First-principles data

formula	symmetry	system	functional	remark	specific surface energy [J/m²]	experimental value
Na2TeO4	Pbam	(111) surface plane	r²SCAN	-	0.62	-
Sc2WRu5B2	P4/mbm	(210) surface plane	r²SCAN	-	2.72	-
KZn4P3	Cmcm	(041) surface	r²SCAN	-	0.44	-
hexagonal-diamond Ge	-	(10-13) surface plane	r²SCAN	-	1.15	Ge (Fd-3m): surface energy = 1.06 J/m² ({111} implied)
Be11PdSe12	P321	(10-10) surface	r²SCAN	perhaps lowered by a distortion	0.13	-
BaSrSiO4	P3	(10-10) surface	r²SCAN	perhaps lowered by a distortion	0.87	-
CdSn2As2	R-3m	(0001) surface plane	r2SCAN+rVV10	-	0.51	-
Ti3GeN	Cmcm	(150) surface plane	r²SCAN	-	2.10	-
Ti2Co3Si	P63/mmc	(11-21) surface plane	r²SCAN	-	2.62	-
Ti3C	P-3m1	(0001) surface plane	PBEsol	-	1.88	-
Ge6B7As6N7	P-6	(0001) surface plane	r²SCAN	-	0.03	-
LiMg5Ti12O30	Amm2	(010) surface plane	r²SCAN	-	0.90	-